Computed values

[DFT (PBEsol)] TaNb3 (space group P4/mmm), on the lattice of TaMo3: resistivity–mean free path product in the basal plane = 3.865 10⁻¹⁶ Ω m², ρλ product along [001] = 3.884 10⁻¹⁶ Ω m²
[r2SCAN meta-GGA] Al2AgCo (space group No. 225): atomic volume = 13.6 A^3/atom
[r2SCAN meta-GGA] MgNaGe (space group No. 129) (remark: without LO-TO splitting): maximum zone-center phonon frequency (no LO-TO splitting) = 283 1/cm
[DFT (PBEsol)] AgScSe2 (space group No. 164), +1.5% biaxial strain in the (0001) plane (remark: without LO-TO splitting): maximum zone-center phonon frequency (no LO-TO splitting) = 253 1/cm